Formula; Symmetry; Functional; Result
Zr3Zn2; P4/mmm; r2SCAN; "ħω_p (intraband, unscreened) 2.80 eV; lowest principal unscreened plasma frequency 1.39 eV; ħω of the lowest plasmon 15.47 eV; solar absorptance of an opaque sample 43 %; luminous transmittance T_lum for a 10 nm thin film 20 %; hyperbolic window width 0.00 eV"
Cr2MnZn; P4mm, tetragonal; r2SCAN; "ħω_p (intraband, unscreened) 3.11 eV; lowest principal unscreened plasma frequency 0.34 eV; ħω of the lowest plasmon 14.17 eV; solar absorptance of an opaque sample 51 %; luminous transmittance T_lum for a 10 nm thin film 23 %; hyperbolic window width 0.29 eV"
Sc2PtAu; P4/mmm, tetragonal; r2SCAN; "ħω_p (intraband, unscreened) 6.52 eV; lowest principal unscreened plasma frequency 6.41 eV; ħω of the lowest plasmon 11.86 eV; quasi-static Q_LSPR (−ε1/ε2) at 633 nm 0.89; solar absorptance of an opaque sample 37 %; luminous transmittance T_lum for a 10 nm thin film 62 %"
CaMgCu2; R-3m, rhombohedral; r2SCAN; "ħω_p (intraband, unscreened) 6.33 eV; lowest principal unscreened plasma frequency 4.65 eV; ħω of the lowest plasmon 10.39 eV; quasi-static Q_LSPR (−ε1/ε2) at 633 nm 2.0; solar absorptance of an opaque sample 23 %; luminous transmittance T_lum for a 10 nm thin film 52 %"
YAcCo4B4; P4/mmm, tetragonal; r2SCAN; "ħω_p (intraband, unscreened) 3.25 eV; lowest principal unscreened plasma frequency 3.14 eV; ħω of the lowest plasmon 13.76 eV; solar absorptance of an opaque sample 47 %; luminous transmittance T_lum for a 10 nm thin film 31 %; hyperbolic window width 0.00 eV"
Y3Co2Ge7; Cmmm, orthorhombic; r2SCAN; "ħω_p (intraband, unscreened) 3.85 eV; lowest principal unscreened plasma frequency 2.33 eV; ħω of the lowest plasmon 16.51 eV; solar absorptance of an opaque sample 42 %; luminous transmittance T_lum for a 10 nm thin film 18 %; hyperbolic window width 0.00 eV"
Sc5MgZn6; Immm, orthorhombic; r2SCAN; "ħω_p (intraband, unscreened) 3.56 eV; lowest principal unscreened plasma frequency 3.05 eV; ħω of the lowest plasmon 13.40 eV; solar absorptance of an opaque sample 45 %; luminous transmittance T_lum for a 10 nm thin film 28 %; hyperbolic window width 0.00 eV"
CaGe3; R-3m, rhombohedral; r2SCAN; "ħω_p (intraband, unscreened) 5.54 eV; lowest principal unscreened plasma frequency 4.10 eV; ħω of the lowest plasmon 14.92 eV; quasi-static Q_LSPR (−ε1/ε2) at 633 nm 0.79; solar absorptance of an opaque sample 27 %; luminous transmittance T_lum for a 10 nm thin film 20 %"